Calculated properties

Task: estimate the r²SCAN result for a substitutional arsenic impurity at the nitrogen site complexed with a substitutional boron impurity at the gallium site (AsN–BGa) in wurtzite GaN (defect charge +2, C1 point symmetry).
Answer: average distance between the defect B atom and 3 neighboring N atoms 1.540 angstrom and total magnetic moment (spin contribution) 0 μ_B